Calculated properties

Si(111):F with one F per top Si, etch step ClF3(g) → ClF (near the surface, with no covalent bond to it) + 2 F (together on the site's own Si), with the surface's Si-Si (the named bond) parted (the first reaction of ClF3 near the Si-Si back bond of (*Si)3SiF), in-plane supercell area: 1.15 nm2
functional: r2SCAN+rVV10
remark: a structure isn't fully relaxed
F-Cl distance at the transition state (a bond that the reaction breaks): 2.03 Å
lower bound on the transition state's imaginary frequency: 228 cm-1